First-principles data

amorphous InGaZnO4, Zn atom (neighbours O at 1.88, 1.89, 1.97 and 2.13 Å; nearest metal Ga at 2.92 Å; 4.53 Å from the defect) at an O vacancy (charge +1; the missing O was bonded to 1 Ga and 2 Zn; nearest metals Zn at 1.8 Å, Ga at 1.8 Å, Zn at 2.3 Å, Zn at 2.6 Å and Zn at 3.2 Å) by HSE06 on r2SCAN geometries (remark: not checked against measurements; a learned potential made the glass; it may ionize in a larger cell; the isotropic part lacks core polarization; this form is never the stable one in HSE06) -> isotropic ⁶⁷Zn hyperfine coupling constant 14.7 MHz, ⁶⁷Zn HFC tensor principal value of least magnitude 14.0 MHz, principal value of A(⁶⁷Zn) with the second-largest magnitude 14.2 MHz, largest-magnitude principal value of the ⁶⁷Zn hyperfine tensor 15.8 MHz
amorphous oxide with a metal composition of In:Ga:Zn = 1:3:6, Zn atom (neighbours O at 1.93, 1.98, 2.01 and 2.33 Å; nearest metal Zn at 2.73 Å; 3.74 Å from the defect) at an O vacancy (charge +1; the missing O was bonded to 2 Ga and 1 Zn; nearest metals Ga at 1.7 Å, Zn at 2.6 Å, Zn at 3.1 Å, Ga at 3.2 Å and Zn at 3.5 Å) by HSE06 on r2SCAN geometries (remark: not checked against measurements; a learned potential made the glass; the isotropic part lacks core polarization; this form is never the stable one in HSE06) -> isotropic ⁶⁷Zn hyperfine coupling constant 12.0 MHz, ⁶⁷Zn HFC tensor principal value of least magnitude 11.8 MHz, principal value of A(⁶⁷Zn) with the second-largest magnitude 11.9 MHz, largest-magnitude principal value of the ⁶⁷Zn hyperfine tensor 12.2 MHz